Calculated properties

| compound | space group | functional | remark | electronic density of states near the Fermi level (within about 0.2 eV) [states/eV per atom] | spin polarisation of the electronic states near the Fermi level [%] | maximum site-projected spin moment [Bohr magnetons] | experimental value |
|---|---|---|---|---|---|---|---|
| Mn2Sb | P4/nmm | DFT (PBE) | not the ground state | 0.902 | -16.25 | 2.887 | ordered moment 2.1 μB (for Mn, site I, neutron diffraction) |